Simulation summary

HSE06 on r²SCAN geometries run on amorphous InGaZnO4 of low density (5.53 g/cm³), O atom (bonded to 1 In, 1 Ga and 2 Zn; 3.91 Å from the defect) at an O vacancy holding one H (charge -1; as H on metal; the missing O was bonded to 2 In and 1 Ga; nearest metals In at 1.9 Å, Ga at 1.9 Å, In at 2.1 Å, Zn at 3.9 Å and Zn at 3.9 Å) (remark: such values missed their lab check; a learned potential made the glass; metals trap two of the electrons, and in HSE06 such forms are almost never as stable as charge +1; the sign means little, as η is near 1) finished: ¹⁷O quadrupole coupling constant (C_Q) = -3.10 MHz